Calculated properties

HSE06 on r2SCAN geometries predicts that an H atom (neighbours Ga at 1.53 Å (which has 3 O), In at 2.19 Å (5 O); nearest O at 2.43 and 2.66 Å) at interstitial H (charge -1; as H on metal; nearest metals Ga at 1.5 Å, In at 2.2 Å, Ga at 2.7 Å, Ga at 3.1 Å and Ga at 3.2 Å) in amorphous In-Ga-O with In:Ga = 1:5 (remark: such values missed their lab check, which had only other elements; a learned potential made the glass; usually not the lowest form at this charge) has a ²H C_Q of 0.093 MHz and a ηQ of 0.18.